r²SCAN+rVV10 on rescaled r²SCAN geometries run on Al3Nb (I4/mmm, no. 139), He bound to the Nb vacancy (remark: not checked against measurements) finished: common logarithm of the vacancy content per matrix atom that puts half of the He in He–vacancy complexes at 100 °C = -40.0, common logarithm of the vacancy content per matrix atom that puts half of the He in He–vacancy complexes at 400 °C = -22.5, common logarithm of the vacancy content per matrix atom that puts half of the He in He–vacancy complexes at 800 °C = -14.3
transition-state theory on ωB97M-V//r²SCAN+rVV10 run on hydroxylated (101) surface of α-cristobalite SiO2, 4.9 OH nm⁻², all single silanols, reaction O-H* + BCl3 → O-BCl2* + HCl (first ligand exchange), A = 1.63 nm² per surface cell (remark: r2SCAN+rVV10 missed its lab check on barriers; a lower path may exist; other bonds change too) finished: log10 of the rate constant in s⁻¹ from the adsorbed state at 100 °C = 7.3, log10 of the rate constant in s⁻¹ from the adsorbed state at 200 °C = 8.3
HSE06 on r²SCAN+rVV10 geometries run on antipolar Pbca phase of Hf0.5Zr0.5O2 with Zn and W substituted on 6.25% and 6.25% of the cation sites, respectively, cell and ions relaxed to zero stress, single Hf14Zr14Zn2W2O64 SQS cell (remark: not checked against measurements) finished: relative energy with respect to the ferroelectric Pca2_1 phase = -1.2 meV per formula unit
harmonic transition-state theory on r²SCAN+rVV10//rev-vdW-DF2 run on reaction Mo(PhMe)2* + O* → Mo(PhMe)* + cyclo[C(CH3)(O)CHCHCHCHCH]* on Mo(110) (remark: the same calculation in rev-vdW-DF2 missed its lab check on barriers; an adsorbate's ring lies on the surface, and has nearly left its metal; the path may rise further; only an estimate, as no saddle converged) finished: common logarithm of the rate constant of the back reaction in s⁻¹ per site, at 300 °C and unit coverages = -12.2
ωB97M-V//ωB97X-D3(BJ) (ωB97X-V for some structures) run on reactant-side complex (gas-phase silylation, ReCl5 + SiH2Cl2 → Re(SiHCl2)Cl4 + HCl), triplet spin state (remark: not checked against measurements; strong spin-orbit coupling is left out) finished: H − H(separated reactants) at 298 K = -13.3 kJ mol⁻¹
LAK on r²SCAN geometries run on a-Ga-Zn-O (cation ratio Ga:Zn = 1:5), O atom (bonded to 4 Zn; to 5 Zn without the defect; 2.56 Å from the defect) at an O vacancy (charge 0; the missing O was bonded to 1 Ga and 2 Zn; nearest metals Zn at 1.6 Å, Zn at 1.6 Å, Ga at 2.4 Å, Zn at 2.7 Å and Zn at 2.8 Å) (remark: such values missed their lab check; a learned potential made the glass) finished: ¹⁷O quadrupole coupling constant (C_Q) = -1.82 MHz
r²SCAN+rVV10//rev-vdW-DF2 run on the reaction Co(Me-amd)2(g) + 4 O2(g) → Co(s) + 4 CO2(g) + 4 HCN(g) + 7 H2(g), Me-amd: N,N'-dimethylacetamidinate (remark: this method missed its lab check, putting depositions too far uphill) finished: electronic energy change of the reaction, ΔE = -8.07 eV, Gibbs free energy of reaction at 200 °C and 1 bar partial pressure of each gas = -15.74 eV, Gibbs free energy of reaction at 300 °C and 1 bar partial pressure of each gas = -17.01 eV, Gibbs free energy of reaction at 400 °C and 1 bar partial pressure of each gas = -18.30 eV
r²SCAN+rVV10 run on Ca-doped antipolar orthorhombic Pbca HfO2 with 6.25% Ca on the cation sites and 3.12% charge-compensating O vacancies on the O sites, in-plane cell vectors of the polar phase's (001) plane scaled by -2% biaxial strain, own orientation of lowest energy, one special quasi-random Hf30Ca2O62 cell finished: mean q_B(Ca) = 1.59 e, mean q_B(Hf) = 2.72 e, mean q_B(O) = -1.37 e
HSE run on interstitial H near the interface of Al2O3 on Al0.25Ga0.75N(0001), 0.9 Å into the Al0.25Ga0.75N from interface 2, the N face, (000-1), of Al0.25Ga0.75N against Al2O3, bonded to 1 N at charge +1, bonded to 2 Al at charge -1 (remark: one site in one model; the H stays a proton, with its electrons on the stack's own atoms; this method missed its lab check) finished: isotropic HFCC (69Ga) of the atom with the largest spin population, charge state 0 = 2090.2 MHz
DD-RSH-CAM run on β-Si3N4 (P63/m), C on Si's site finished: (+/0) CTL above the VBM = 1.36 eV, (+/0) CTL below the CBM = 5.52 eV
LAK on r²SCAN geometries run on amorphous multicomponent oxide with In, Ga and Zn cations in a mole ratio of 2:1:3, Zn atom (bonded to 4 O and 1 H; to 4 O without the defect; 1.78 Å from the defect) at interstitial H (charge -1; as H on metal; nearest metals Zn at 1.7 Å, Zn at 1.8 Å, Zn at 1.9 Å, Ga at 3.5 Å and In at 3.5 Å) (remark: such values missed their lab check; a learned potential made the glass; usually not the lowest form at this charge; includes a lasting rearrangement of the glass) finished: electric quadrupole interaction constant C_Q(⁶⁷Zn) = -14.6 MHz
ωB97X-D3(BJ) run on gas-phase oxidative addition Ir(MeC(NMe)2)(CO) + CH3CH2I → Ir(MeC(NMe)2)(C2H5)I(CO), Me-amd: N,N'-dimethylacetamidinate finished: product C-I distance for the bond that was broken = 3.54 Å, C-I Mayer BO (cleaved bond, product) = 0.03, r(Ir–C) for the bond formed in the product = 2.06 Å, Mayer bond order of the new Ir-C bond in the product = 1.00, r(Ir–I) for the bond formed in the product = 2.60 Å, Mayer bond order of the new Ir-I bond in the product = 0.84
DD-PBE0 on HSE06 geometries run on wurtzite AlN (P63mc), B on Al's site next to interstitial N, charge +2, spin 1/2, about Cs symmetry, nucleus: Al with 4 N at 1.85 to 1.94 Å, 2.74 Å from the atom with the most spin, mean of 2 alike (remark: the isotropic part lacks core polarization) finished: ²⁷Al Fermi contact coupling A_iso = 40.6 MHz, ²⁷Al anisotropic hyperfine constant b (A∥ = a + 2b) = 4.06 MHz
HISS run on O_i near the a-HfO2/a-InGa3Zn2O8 interface, 2.5 Å from interface 1 inside amorphous HfO2, coordinated by 2 Hf + 1 O in the +2 charge state and by 3 Hf + 1 Zn in the -2 state (remark: one site in one model; the defect moves or rebonds away from this site; its depth differs with its charge; the same calculation in HSE06 missed its lab check) finished: thermodynamic charge-state transition energy (+2/0) measured from the valence band top of amorphous InGa3Zn2O8 = 1.74 eV
r²SCAN run on a-In-Ga-O (cation ratio In:Ga = 1:5), O atom (bonded to 1 In and 2 Ga; 3.96 Å from the defect) at an O vacancy holding two H (charge +2; as one H on metal and a hydroxyl; the missing O was bonded to 1 In and 2 Ga; nearest metals Ga at 1.8 Å, Ga at 1.9 Å, In at 2.3 Å, Ga at 3.1 Å and Ga at 3.3 Å) (remark: such values missed their lab check; a learned potential made the glass) finished: ¹⁷O quadrupole coupling constant (C_Q) = 4.47 MHz, EFG tensor asymmetry = 0.52
rev-vdW-DF2 run on layer of N atoms adsorbed on the (0001) surface of Ti5Si3 terminated by Si and Ti, 10.4 N atoms per nm² (remark: this method missed its lab check on pure metals; metastable, as a structure with one of the layer's atoms under the surface lies lower) finished: mean adsorption energy per N atom, N taken from gaseous NH3 minus 3/2 H2, negative if exothermic = -0.28 eV
r²SCAN+rVV10 run on single quintuple layer of In2SeTe2 in the α-In2Se3 type with Se-In-Te-In-Te atomic sheets from the bottom, fixed-lattice homogeneous reversal starting from fourfold metal below and sixfold above, s the path length over all atoms, polar form whose fourfold metal lies below (remark: not checked against measurements; rough, as the gap is nearly or fully closed) finished: z_X,mid − (z_M1 + z_M2)/2 at s = 2.87 Å = -0.05 Å, z_X,mid − (z_M1 + z_M2)/2 at s = 3.31 Å = -0.16 Å, z_X,mid − (z_M1 + z_M2)/2 at s = 3.75 Å = -0.26 Å, z_X,mid − (z_M1 + z_M2)/2 at s = 4.04 Å = -0.32 Å, z_X,mid − (z_M1 + z_M2)/2 at s = 4.45 Å = -0.38 Å, z_X,mid − (z_M1 + z_M2)/2 at s = 4.86 Å = -0.42 Å
harmonic transition-state theory on optB88-vdW//rev-vdW-DF2 run on elementary step *RhCl(CO)2 + *BH2 → *Rh(CO)2 + *BH2Cl on the Rh(100) surface (remark: the same calculation in rev-vdW-DF2 missed its lab check on barriers; only an estimate, as no saddle converged; further bonds break past the saddle) finished: lg(k_f/s⁻¹) at 200 °C, site-normalised, unit coverages = 1.0, lg(k_f/s⁻¹) at 300 °C, site-normalised, unit coverages = 3.1, lg(k_f/s⁻¹) at 400 °C, site-normalised, unit coverages = 4.5, common logarithm of the rate constant of the back reaction in s⁻¹ per site, at 300 °C and unit coverages = 9.0
collision-limit rate theory on PW6B95-D3(BJ)//ωB97X-D3(BJ) run on gas-phase formation of Co(OOH)Cl and HCl from CoCl2 and H2O2 by protonolysis (remark: the same calculation in ωB97M-V missed its lab check on rates; no saddle was found, and the real rate may be far lower) finished: log10 k_∞ at 100 °C (upper limit, k_∞ in cm³ molecule⁻¹ s⁻¹) = -15.9, log10 k_∞ at 200 °C (upper limit, k_∞ in cm³ molecule⁻¹ s⁻¹) = -14.4, log10 k_∞ at 300 °C (upper limit, k_∞ in cm³ molecule⁻¹ s⁻¹) = -13.3, log10 k_∞ at 400 °C (upper limit, k_∞ in cm³ molecule⁻¹ s⁻¹) = -12.6
r²SCAN-D4/SMD//B3LYP-D4 run on wet chemical oxidation of the Ge-Si bond in SiGe (cluster model GeH2(SiH3)-SiH3) by aqueous H2O2, explicit solvation by 2 further H2O, 1 mol/L etchant, a pathway other than the lowest identified, oxidation proceeding in one step (remark: this method missed its lab check; ωB97M-V's barriers for Ge and SiGe are far above those from measured etch rates) finished: overall free-energy barrier ΔG‡ (25 °C, largest climb from the reactants or any earlier minimum) = 99.2 kJ mol⁻¹
r²SCAN ΔSCF on r²SCAN+rVV10 geometries run on clean (111) surface of aluminum, O atom (in CO; bonded to C; one of 2 alike) of the adsorbed product of the step W(CO)5* → W(CO)4* + CO* (earlier: W(CO)6 dissociates at its bond to CO), θ = 0.91 nm⁻² (remark: its lab check passed, but had no case like this; the product may have lower forms) finished: binding energy of the O 1s photoemission line (zero at the Fermi level, calibrated using one measured line) = 532.58 eV
r²SCAN run on amorphous Ga-Zn oxide (Ga:Zn = 1:1), 12 O atoms (those within 4 Å of the defect) at an O vacancy (charge +2; the missing O was bonded to 4 Zn; nearest metals Zn at 1.8 Å, Zn at 2.1 Å, Zn at 2.4 Å, Zn at 2.5 Å and Ga at 3.0 Å) (remark: not checked against measurements; a learned potential made the glass; without the cell's charged background, about 0.2 eV higher per unit of positive charge) finished: mean O 1s binding energy shift in the initial-state approximation, relative to the same atoms without the defect = 0.08 eV
GGA-PBEsol run on hydroxylated (001) face of monoclinic-phase HfO2 with bridge-bonded OH at an areal density of 7.6 nm⁻², band of the O-H stretch of weakly hydrogen-bonded OH bonded to two Hf (the higher in wavenumber of 2 such; one mode per cell) at the reacting site after the step O-H* + (O)2HfCl2* → (O)3HfCl* + HCl (earlier: HfCl4 binds at O-H and loses Cl as HCl, then the grafted group loses Cl as HCl to another O-H; one surface proton had also moved), in-plane cell area of 1.1 nm² (remark: not checked against measurements; the product may have lower forms) finished: IR intensity per cell from the dynamic dipole normal to the surface = 23 km/mol
HSE run on cubic Dy2O3, interstitial Co (remark: a lower state may be missing; this method missed its lab check on levels) finished: zero-phonon line (ZPL) for electron capture at q = +2 = 2.79 eV, Franck-Condon shift d_FC for capture of an electron by a center of charge +2 = 1.61 eV, emission peak energy for radiative electron capture in charge state +2 = 1.19 eV, emission linewidth at 300 K for electron capture by the +2 charge state = 0.76 eV